Calculated properties

When the (010) facet of CdZn₂Te₃ (space group Cc) is calculated with the study of adsorption in HSE06+D4 (starting from r2SCAN+rVV10's structures), the E_ads of CO (HSE06+D4) is -0.33 eV.
When the (0001) facet of PbSb2O6-type calcium metaantimonate is calculated with the study of adsorption in HSE06+D4 (starting from r2SCAN's structures), the E_ads of CO (HSE06+D4) is -0.49 eV.
We ran the study of adsorption in HSE06+D4 (starting from r2SCAN's structures) on the (0001) facet of Hf₆PtAl₂ (space group P6̄2m) (remark: on one of two sides that nearly tie) and found that its E_ads of CO (HSE06+D4) is -3.198 eV.
When the (100) facet of AgZn₂InTe₄ (space group I4̄) (slab: large) is calculated with the study of adsorption in HSE06+D4 (starting from r2SCAN+rVV10's structures), the E_ads of CO (HSE06+D4) is -0.26 eV.